Computed values

When MoNbTaP3 (space group P-6) is calculated with GGA-PBEsol, the density ρ is 8.513 g/cm³, the mean distance to the closest neighbouring atom is 2.480 Å, the cell length a is 5.654 Å, the cell length c is 3.261 Å and the average of the 6 shortest interatomic distances from the Nb site is 2.503 Å. As measured, BAsO4 (I-4) has a density of 3.64 g/cm³ and a = 4.467, c = 6.79 Å (tetragonal). We ran GGA-PBEsol on cristobalite-type boron arsenate and found that its density ρ is 3.569 g/cm³, its mean distance to the closest neighbouring atom is 1.515 Å, its cell length a is 4.522 Å, its cell length c is 6.814 Å and its average of the 4 shortest interatomic distances from the As site is 1.721 Å. We ran GGA-PBEsol on ZnHg3Te4 (space group P-43m) and found that its density ρ is 7.449 g/cm³, its mean distance to the closest neighbouring atom is 2.713 Å, its cell length a is 6.403 Å, its mean interatomic distance between zinc and its 4 nearest neighbouring atoms is 2.651 Å and its mean interatomic distance between mercury and its 4 nearest neighbouring atoms is 2.815 Å. When Zn2CdTe3 (space group I-4m2) is calculated with GGA-PBEsol, the density ρ is 5.787 g/cm³, the mean distance to the closest neighbouring atom is 2.664 Å, the cell length a is 4.380 Å, the cell length c is 18.72 Å and the average of the 4 shortest interatomic distances from the Cd site is 2.790 Å. When GeSnC2 (space group P-4m2) is calculated with GGA-PBEsol, the density ρ is 6.468 g/cm³, the mean distance to the closest neighbouring atom is 2.046 Å, the cell length a is 3.384 Å, the cell length c is 4.827 Å and the average of the 4 shortest interatomic distances from the Sn site is 2.151 Å. Measurements on InCl (cubic, P213) find a density of 4.19 g/cm³ (298 K). We ran r²SCAN on indium monochloride (space group Fm-3m) and found that its density ρ is 3.841 g/cm³, its mean distance to the closest neighbouring atom is 3.191 Å, its cell length a is 6.381 Å and its average of the 6 shortest interatomic distances from the In site is 3.191 Å. Measurements on MgSe (phase not stated) find a density of 4.21 g/cm³. When NiAs-type magnesium selenide is calculated with GGA-PBEsol, the density ρ is 4.227 g/cm³, the mean distance to the closest neighbouring atom is 2.728 Å, the cell length a is 3.829 Å, the cell length c is 6.390 Å and the shortest Mg nearest-neighbor distance is 2.728 Å. We ran GGA-PBEsol on Hf3VN4 (space group Pm-3m) (remark: not the ground state) and found that its density ρ is 12.24 g/cm³, its mean distance to the closest neighbouring atom is 2.217 Å, its cell length a is 4.434 Å and its average of the 6 shortest interatomic distances from the V site is 2.217 Å.